DFT results

r²SCAN on HSE06 geometries predicts that the Fe(Ga)–O(N) pair in wurtzite gallium(III) nitride (charge +1, spin 5/2, about Cs symmetry, nucleus: Ga with 4 N at 1.94 to 1.96 Å, 3.18 Å from the atom with the most spin, mean of 2 alike) has a ⁶⁹Ga nuclear quadrupole coupling eQV_zz/h of 6.57 MHz and an atomic spin population (Voronoi partitioning) of 0.011 electrons.